one Cu adatom on O/TiN(111) (θ_O = 1 ML, O on the sites of the next N layer) by transition-state theory on RPBE with r2SCAN+rVV10's prefactor (remark: the same calculation in r2SCAN+rVV10 missed its lab check on barriers; an idealized termination; only a scale, as the barrier is under 3 kT) => k_hop per path along the easiest direction (T = 25 °C) 2.7e+11 s⁻¹, k_hop per path along the easiest direction (T = 100 °C) 4.1e+11 s⁻¹, k_hop per path along the easiest direction (T = 250 °C) 6.6e+11 s⁻¹, k_hop per path along the easiest direction (T = 400 °C) 8.6e+11 s⁻¹
InAs (F-43m) at a substitutional S doping level of 2.8×10²⁰ cm⁻³ (As-site dopant fraction x = 1.56%), periodic array of neutral dopants, at the undoped r2SCAN+rVV10 lattice, no spin-orbit coupling by DFT-r2SCAN (remark: not checked against measurements; the sampled k-points may miss some valleys) => Fermi energy EF above the conduction-band minimum (CBM) 1.205 eV
MoCpN adsorbed on Mo(110) by rev-vdW-DF2 => Mo-N bond length of the adsorbed species 2.06 Å
β-Si3N4(0001) with 6.0 OH and 6.0 NH per nm², reaction N-H* + RuCp2 → N-Ru(C5H5)* + CpH (RuCp2 = bis(cyclopentadienyl)ruthenium), 1.50 nm² cell, gas at 10 Pa by transition-state theory on optB88-vdW//r2SCAN+rVV10 (remark: r2SCAN+rVV10 missed its lab check on sticking probabilities; a higher saddle may lie on the way; a lower path may exist; a structure isn't fully relaxed; the slab has a lower form; with estimated vibrations) => common logarithm of the net per-site reaction rate in s⁻¹ at 150 °C, competition from other reactions ignored -23.0, common logarithm of the net per-site reaction rate in s⁻¹ at 250 °C, competition from other reactions ignored -18.6, common logarithm of the net per-site reaction rate in s⁻¹ at 350 °C, competition from other reactions ignored -15.6, common logarithm of the net per-site reaction rate in s⁻¹ at 450 °C, competition from other reactions ignored -13.5
aqueous [Ti(H2PO2)(OH)3(H2O)2] complex, octahedral, singlet, ligand bound by 1 O; ligand, in any protonation state: hypophosphite by ωB97M-V/SMD//B3LYP-D4 with 12 explicit outer waters => total outer-water charge (IAO) 0.06 e
isolated slab with 6 metal-atom layers built from bulk P21/c HfO2 in the (010) orientation, with 3 H2O taken up on each face per 26 Å² cell by LDA on r2SCAN+rVV10 geometries (remark: not checked against measurements; some molecules are loosely bound and turn easily; sensitive to the arrangement of H) => vacuum-level difference ΔE_vac between the two sides (absolute value) 0.02 eV
the reaction SiH3SiH2* → SiH3* + SiH2* on Si-terminated IrSi(011) (axes b < a < c) by RPBE//rev-vdW-DF2 (remark: not checked against measurements; an adsorbate has partly split) => energy of reaction with all species adsorbed separately -0.62 eV
OH-terminated α-Al2O3(0001) with 15.3 bridging OH nm⁻², band of the rock of CH3 bonded to Si (the 3rd highest in wavenumber of 3 such; one mode per cell) at the reacting site after the step O-H* + SiMe3Cl → O-SiMe3* + HCl, 1.4 nm² cell by r2SCAN+rVV10 (remark: not checked against measurements; the product may have lower forms) => absolute IR intensity A per cell (E-field perpendicular to the surface) 0.2 km/mol
Si(100)-(2×1), with one H on each dimer atom, band of the antisymmetric deformation of CH3 bonded to N (mixed with the antisymmetric deformation of CH3 bonded to C; the lower in wavenumber of 2 such; one mode per cell) at the reacting site after the step Si-H* + Hf(NEtMe)4 → Si-NEtMe* + HfH(NEtMe)3, 1.2 nm² cell by DFT-PBEsol (remark: the product may have lower forms) => band position (harmonic approximation) 1395 1/cm
I⁻ production by DEA to gas-phase TeI4 with TeI3 as the neutral fragment by B2GP-PLYP-D3(BJ)//ωB97X-D3(BJ) (remark: not checked against measurements) => thermochemical reaction threshold ΔE(0 K) -1.77 eV
Al3Pt2 (P-3m1, No. 164), Pt_{Al} center, site of multiplicity 2 and symmetry 3m. by r2SCAN + dilute-defect thermodynamics (remark: not checked against measurements) => Arrhenius formation energy at 300 °C at exact stoichiometry 2.72 eV, effective defect formation energy E_f,eff from the local Arrhenius slope of concentration at 300 °C, off-stoichiometric with 0.2 at.% excess Al 4.57 eV, effective defect formation energy E_f,eff from the local Arrhenius slope of concentration at 300 °C, off-stoichiometric with 0.2 at.% excess Pt 0.25 eV
bixbyite indium oxide, (Si_{In} + O_{i}) complex, charge +2, spin 1/2, on the In site with 6 O at a mean 2.19 Å, about C1 symmetry, nucleus: Si with 6 O at 1.73 to 1.92 Å, part of the defect, 1.87 Å from the atom with the most spin by DD-PBE0 on HSE06 geometries (remark: the isotropic part lacks core polarization) => Fermi-contact hyperfine coupling a for silicon-29 13.1 MHz, anisotropic part b of the silicon-29 hyperfine interaction (where A∥ = a + 2b) -0.40 MHz
dissociative electron ionisation of an isolated ClOF molecule into ClF⁺, atomic oxygen and 2 outgoing electrons by CCSD(T)//ωB97X-D3(BJ) (remark: not checked against measurements) => thermochemical reaction threshold ΔE(0 K) 14.20 eV
clean C54-TiSi2(001) slab, C atom (bonded to 3 H and C) of intact adsorbed EtCOOH, coverage 0.64 per nm² by RPBE ΔSCF on r2SCAN+rVV10 geometries (remark: not checked against measurements; the thin slab distorts; the surface is metastable, as it has a lower form; a bond of the surface opens) => C 1s binding energy shift relative to C bonded to 3 H and C in gas-phase propionic acid, after adding the work function of the adsorbate-free surface -1.84 eV
H2 adsorbed on Ru(0001) precovered with 2.5 chd per nm², 1.59 nm² cell, chd: 1,3-cyclohexadiene by optB88-vdW//rev-vdW-DF2 (remark: a rough estimate, and no saddle) => barrier to passage of the molecule through the surface layer, measured from the gas phase 0.14 eV
La-doped wurtzite GaN with La on 16.7% of cation sites, (0001) film at -3% biaxial strain, one quasi-random Ga40La8N48 cell by r2SCAN+rVV10 (remark: not checked against measurements) => a lattice parameter 3.214 Å, cell length c 5.450 Å